Calculated properties

At the DFT-r2SCAN level, Sc2ZrRh5Ge2 in P4/mbm shows an interband ε2 (0.5 eV) of 55, an interband ε2 (0.75 eV) of 46, an interband ε2 (1 eV) of 35, an interband ε2 (1.25 eV) of 26, an interband ε2 (1.5 eV) of 20 and an interband ε2 (2 eV) of 17. According to r²SCAN shifted to the HSE06 gap, BiGeSbO<sub>6</sub> in P312 has an onset of direct absorption at 1 per μm of 4.22 eV, a calculated onset above band gap of 0.48 eV, an onset of direct absorption at 10 per μm of 4.74 eV, a direct absorption at 589 nm of 0.00 per μm and an efficiency of an ideal solar cell 0.5 μm thick by direct absorption of 0.0 %.